* w-boron nitride (space group P6$_{3}$mc): PBE directional harmonic mean hole mass ⟨1/m$_{h}$*⟩⁻¹ 0.691 m_0
* Zn4SeTe3 (space group I-42m): PBE directional harmonic mean hole mass ⟨1/m$_{h}$*⟩⁻¹ 0.195 m_0
* ordered W$_{0.25}$Mo$_{0.75}$S$_{3}$ (space group Pm): r2SCAN+rVV10 directional harmonic mean hole mass ⟨1/m$_{h}$*⟩⁻¹ 1.074 m_0
* InGa$_{2}$AlO$_{6}$ (space group R3), -1% uniaxial strain along [11-20]: PBEsol (remark: doubtful) directional harmonic mean hole mass ⟨1/m$_{h}$*⟩⁻¹ 1.592 m_0